First-principles data

C6H3KN8O9 (P-1) was studied in r2SCAN+rVV10 shifted to the HSE06 gap, where its photon energy hν at the 1 per micron onset of direct absorption equals 3.13 eV, its calculated energy difference ΔE (absorption onset minus band gap) equals 0.07 eV, its photon energy hν at the 10 per micron onset of direct absorption equals 3.20 eV, its coefficient of direct absorption for 589 nm light equals 0.00 per μm and its theoretical maximum power conversion efficiency of a 0.5 μm thick solar cell from direct absorption equals 3.3 %. Within r2SCAN+rVV10, NaH2ICl8 (C2/m) is found to have a hydrogen 1s occupation number per atom of 0.4, an occupied H 1s band centre relative to the VBM of -4.93 eV, an iodine 5p occupation number per atom of 3.3, a chlorine 3p occupation number per atom of 5.4 and an occupied Cl 3p band centre relative to the VBM of -1.56 eV. NdFeO3 (Pnma) was studied in r2SCAN+U, where its nearest-neighbour bond length d(Fe–O) equals 2.01 angstrom and its nearest-neighbour bond length d(Nd–O) equals 2.36 angstrom. La2Ni3Si5 (Ibam) was studied in r2SCAN, where its DOS at EF equals 0.30 per eV per atom. Within r2SCAN, ThCr2Ge2 (I4/mmm) is found to have an elastic constant C11 of 185 GPa, an elastic constant C12 of 69.3 GPa, an elastic constant C13 of 70.8 GPa, an elastic constant C33 of 177 GPa, an elastic constant C44 of 66.2 GPa and an elastic constant C66 of 67.8 GPa. Within r2SCAN, Ti2MnPd9 (P4/mmm) is found to have an elastic shear modulus of 74.4 GPa, an elastic modulus of 196 GPa, a Poisson's ratio ν of 0.32, a theoretical density of 10.4 g/cm³, a bulk modulus under hydrostatic loading of 181 GPa and an A^U of 1.1. Ca3MgAl (Pm-3m) was studied in r2SCAN, where its Vzz at the Mg nucleus equals -0.95 ×10²¹ V/m², its EFG asymmetry (Mg) equals 0.00, its magnitude of the Mg quadrupole coupling constant equals 4.59 MHz, its frequency of the uppermost Mg NQR line equals 1.38 MHz, its Vzz at the Al nucleus equals -3.14 ×10²¹ V/m² and its EFG asymmetry (Al) equals 0.00. Co7Ni2 (P-31m) was studied in r2SCAN, where its L* value equals 83, its CIE 1976 a* coordinate equals 4, its b* equals 3 and its chroma C* equals 5.